Computed values

Within ωB97X-D3(BJ), gaseous IrO(OH)2⁺ (singlet, cation of: dihydroxooxoiridium) is found to have a shortest distance from the central iridium atom to a ligand oxygen atom of 1.623 Å, a longest Ir–O distance from the central atom to a ligand of 1.807 Å, a smallest O–Ir–O bond angle of 109 degrees and a maximum bond angle θ(O-Ir-O) of 126 degrees.
gaseous Ir(hfac)(C2H4)⁺ (doublet, cation of: (ethylene)(hexafluoroacetylacetonato)iridium) was studied in ωB97X-D3(BJ), where its shortest distance from the central iridium atom to a ligand oxygen atom equals 1.939 Å, its longest Ir–O distance from the central atom to a ligand equals 2.002 Å, its r(Ir-C) (center to ligand) equals 2.153 Å, its smallest C2H4-Ir-O angle equals 90 degrees, its largest C2H4-Ir-O angle equals 177 degrees and its angle between two Ir–O bonds equals 94 degrees.